Calculated properties

According to r2SCAN ΔSCF, a Pt atom (bonded to 1 N at 2.04 Å and 7 Pt at 2.66 to 2.96 Å; bonded to the added N; in the electrode's outer plane) at interstitial N (1.2 Å outside the electrode's outer plane) in a stack of monoclinic HfO2(010) between Pt(111) electrodes (remark: atoms' shifts narrowly missed their lab check; one small model of the interface) has a ΔE_B(Pt 4f) relative to the same atom in the defect-free system of 0.57 eV.
According to RPBE//rev-vdW-DF2, the reaction SiICH3* → CH3* + SiI* on Si-terminated ZrSi2(021) (axes c < a < b) has an activation barrier relative to the adsorbed reactant of 1.38 eV.
At the rev-vdW-DF2 level, the F adatom on the mixed Ni/Si-terminated NiSi(010) surface (with b < a < c, F loading of 1.7 atoms/nm², in its most stable site) shows a lowest of three vibrational eigenfrequencies with only the F atom free to move of 112 cm⁻¹, a middle of the three vibrational frequencies of F (host atoms fixed) of 141 cm⁻¹ and a frozen-host frequency of the hardest of the three vibrational modes of the fluorine atom of 599 cm⁻¹.
At the r2SCAN+rVV10 on rescaled rev-vdW-DF2 geometries level, an adsorbed atomic F layer on the Mo(111) face (5.8 fluorine atoms per square nanometer) (remark: the same calculation in rev-vdW-DF2 missed its lab check on pure metals; metastable, as a structure with another adatom moved lies lower) shows a reaction energy per F atom for HF(g) → F* + ½ H₂(g), negative if exothermic of -1.78 eV.
According to PBE0-D3(BJ)//ωB97X-D3(BJ), the gas-phase protolysis Sc(acac)3 + HI → Sc(acac)2I + Hacac (Hacac: acetylacetone (enol), acac: acetylacetonate) (remark: the same calculation in ωB97M-V missed its lab check on transition metals' reaction enthalpies) has a molar reaction enthalpy Δ_rH at T = 298 K of 23.0 kJ mol⁻¹.
At the PBEsol ΔSCF on HSE06 geometries level, an O atom (bonded to 2 Al at 1.70 to 1.76 Å with an angle of 145°; 4.4 Å from the defect's centre; 5.5 Å into the amorphous Al2O3 from the other interface) at an O vacancy (charge 0; 4.2 Å into the amorphous Al2O3 from the interface) in a stack of amorphous HfO2 on amorphous Al2O3 (remark: atoms' shifts narrowly missed their lab check; one small model of the interface; not converged with the cell's size) shows an O 1s core-level shift with respect to the mean binding energy in the interior of a-Al₂O₃ without the defect of -0.68 eV and an oxygen 1s chemical shift excluding final-state screening, referred to the average photoemission line inside the amorphous Al₂O₃ film without the defect of -0.70 eV.
According to rev-vdW-DF2 with HSE06 band edges, a Re substitutional on Ga (ReGa) in CuAu-ordered Ga₀.₅Al₀.₅As [P4̄m2, #115] (atomically ordered alloy, each species in equilibrium with its pure elemental phase) (remark: not checked against measurements) has a defect formation energy at mid-gap of 3.48 eV and a lowest-formation-energy charge state at midgap of 0.00 e.
At the HSE06-D3(BJ)//r2SCAN+rVV10 with a ωB97M-V cluster correction level, the etch step (*Si)(*SiH)2Si(OCH3) + H2O(g) → (*Si)(*SiH)Si(OCH3)(OH) + *SiH2 (H2O breaking the Si-Si chain bond) on H/Si(110) at a coverage of one H on every top-layer Si atom (supercell cross-section 1.25 nm²) (remark: not checked against measurements) shows an adsorption energy of the pre-reaction complex (negative if exothermic) of -0.18 eV and a reaction energy ΔE_r (product relative to isolated reactants) of 0.24 eV.
According to r2SCAN with semicore states, an O atom (bonded to 3 In and 1 Zn at 2.02 to 2.47 Å) in amorphous oxide with a metal composition of In:Ga:Zn = 4:1:1 (melt-quench model no. 6, without defects) (remark: such values missed their lab check; a learned potential made the glass) has a C_Q(¹⁷O) of 2.33 MHz.
At the r2SCAN level, a Li substitutional on Y (LiY) in YAG (yttrium aluminum garnet) shows a Bader charge of the Li atom in charge state -2 of 0.93 e.
According to HSE06//r2SCAN+rVV10, the removal of one surface atom as H2O(g) on restructured a-Al₂O₃ with OH groups after adsorption of 3.6 HF molecules per nm² (1.11 nm^2 surface supercell) (remark: not checked against measurements; a rebuilt layer, which a real surface needn't reach; an upper bound; one patch of a glass that a learned potential made) has a minimum removal energy over the sites sampled, any ligands coming from the surface of 0.94 eV.
At the PBEsol on rescaled r2SCAN geometries level, tantalum heminitride [P3̄m1, #164] shows a bulk electronic density of states at E_F of 0.377 states/(eV atom).
At the rev-vdW-DF2 level, the reaction Ru(PhEt)(chd)* → Ru(chd)* + PhEt* on Ru(0001) precovered with 7.5 O per nm² (1.59 nm² cell, PhEt: ethylbenzene, chd: 1,3-cyclohexadiene) (remark: this method missed its lab check on clean surfaces' barriers; the clean surface's value is doubtful) shows a transition-state energy relative to that on the clean surface, both referenced to the gas phase of 0.63 eV.
At the r2SCAN-D4//ωB97X-D3(BJ) level, TiBr₄ + Ga(CH₃)₃ → Ti(CH₃)Br₃ + Ga(CH₃)₂Br (gas-phase ligand exchange) (remark: not checked against measurements) shows a ΔH_TS (298 K, singlet, step 2 of 2, vs. separated reactants) of 18.5 kJ mol⁻¹.
At the r2SCAN level, interstitial Ga in W2C [P-31m] (remark: not checked against measurements) shows a Ga defect formation energy (reference: elemental bulk Ga) of 4.72 eV.
At the PBEsol on r2SCAN geometries level, a Re substitutional on Ta (ReTa) in AlCTa₂ [P6₃/mmc, #194] (remark: not checked against measurements) shows a defect formation energy of dissolved Re, chemical potentials fixed by bulk Re and bulk Ta of 1.48 eV.
According to HISS, an In dangling bond (backed by two P and one O) with added OH near the interface of Al2O3 on In-terminated InP(001) (within InP at 0.3 Å from interface 2, formed by Al₂O₃ and the lower InP(001) surface ending in a cation plane) (remark: one site in one model; the site was built around H, so may be tight; a lower structure may be missing; the passivant also bonds to other atoms; not checked against measurements) has an OH-radical binding energy (bound if >0), q = 0 before and after binding of 4.29 eV.
At the HSE06 on r2SCAN geometries level, an H atom (of a hydroxyl; nearest O at 1.008 and 1.64 Å; its O has In at 2.10 Å (which has 5 O), In at 2.20 Å (6 O)) at interstitial H (charge +1; as a hydroxyl; nearest metals Zn at 2.5 Å, In at 2.6 Å, In at 2.7 Å, Zn at 2.9 Å and In at 3.1 Å) in amorphous oxide with a metal composition of In:Ga:Zn = 2:1:2 (remark: such values missed their lab check, which had only other elements; a learned potential made the glass) shows a NQCC C_Q for ²H of 0.175 MHz and a quadrupole asymmetry parameter η of 0.11.
According to a mean-field microkinetic model on r2SCAN+rVV10//rev-vdW-DF2 (worse than guessing on published processes), Cu thermal ALD process [CuCl]3/O₂/NH₃ on Cu(111) (doses: 10 Pa for 2 s then 100 Pa for 10 s then 100 Pa for 10 s, with 5 s purges) (remark: this model missed its lab check; growth may be false or begin too cold, as the functionals may put it too far downhill; saturation is unsure, as dense layers rebuild the surface; self-limited growth) has a net growth per cycle (GPC) of Cu at 400 °C of 0.91 atoms/nm².
At the HSE06 on r2SCAN geometries level, an O atom (bonded to 1 In and 2 Zn; to 1 In and 3 Zn without the defect; 2.79 Å from the defect) at an O vacancy (charge 0; the missing O was bonded to 2 In and 1 Ga; nearest metals In at 1.6 Å, Ga at 1.7 Å, In at 2.4 Å, Zn at 3.3 Å and In at 3.6 Å) in amorphous oxide with a metal composition of In:Ga:Zn = 5:1:6 (remark: such values missed their lab check; a learned potential made the glass; it may ionize in a larger cell) shows a C_Q(¹⁷O) of 2.94 MHz.
At the RPBE//rev-vdW-DF2 level, Al(N(CH3)2)Cp adsorbed on Al-terminated D023-ZrAl3(110) (remark: the same calculation in rev-vdW-DF2 missed its lab check) shows a ΔE_f [Al(s), CH₄(g), NH₃(g), H₂(g) reference] of 7.70 eV.
According to ωB97M-V//r2SCAN+rVV10, EtSH adsorbed on AlN(0001), with three F for every four top Al atoms (molecular adsorbate, areal density 1.00 nm⁻²) (remark: not checked against measurements; the slab has an unscreened polarization field; a bond of the surface opens) has an E_slab+ads − E_slab − E_ads,free of -1.93 eV.
According to r2SCAN on HSE06 geometries, an Au substitutional on Zr (AuZr) in monoclinic zirconium oxide (charge -2, spin 1/2, about C1 symmetry, nucleus: O with 4 Zr at 2.11 to 2.28 Å, 4.49 Å from the atom with the most spin) has an e²qQ/h for ¹⁷O of -0.73 MHz and a spin density integrated over the atom's Voronoi cell of 0.011 electrons.
At the rev-vdW-DF2 level, the band of the Ru-C stretch of CH bonded to two C and Ru (mixed with the antisymmetric Hf-O stretch of O bonded to three Hf and Ru; symmetric Hf-O stretch of O bonded to two Hf and Ru; one mode per cell) at the reacting site after the step O-H* + RuCp2 → O-Ru(C5H5)* + CpH on hydroxylated (1̄11)-oriented monoclinic HfO₂ surface with 2.3 × 10¹⁴ terminal and 2.3 × 10¹⁴ bridging OH per cm² (supercell cross-section 1.3 nm²) (remark: not checked against measurements; the product may have lower forms; less sure, as it couples to atoms that were held) shows an infrared band strength per cell for out-of-plane polarisation of 0.1 km/mol.